Crystal & Symmetry & Case & Method & Remark & Result \\
\hline
hexagonal K1 Nb1 S2 & No. 187 & - & GGA-PBEsol & - & lowest optical phonon at the zone centre (negative if imaginary) 117.0 cm⁻¹; mean electronic relative permittivity 10.48; mean lattice thermal conductivity at 300 K 15.11 W/(m K); lattice thermal conductivity across the c axis at 300 K 18.96 W/(m K); lattice thermal conductivity along the c axis at 300 K 7.413 W/(m K); mean lattice thermal conductivity at 300 K with a single isotope of each element 15.47 W/(m K) \\
tetragonal Al2 Ga1 In1 N4 & No. 111 & at 5 gigapascals & SOGGA11-X & - & calculated band gap 5.25 eV \\
V2SbS & R3m & - & BLYP & doubtful: it includes the strain energy of another functional's geometry & formation energy -0.11 eV/atom \\
tetragonal Ca1 O2 Sn2 Sr5 & No. 139 & - & MACE-MPA-0 (machine-learned potential) & - & transverse speed of sound in a polycrystal 2.827 km/s; elastic Debye temperature 310.5 K \\